Compound, Symmetry, Theory, Result
tetragonal NaInTe₂, #140, HSE06, calculated minimum direct energy gap 1.53 eV
triclinic As₁₆S₁₇, #1, HSE06, calculated minimum direct energy gap 3.02 eV; crystallographic density D_x 2.54 g/cm³; energy relative to the most stable decomposition products 14 meV per atom